crystal; space group; case; theory; average distance from As to its 5 nearest neighbors [Å]
AsHfMn2P; No. 59; superlattice with 2/2 periodicity; r²SCAN; 2.296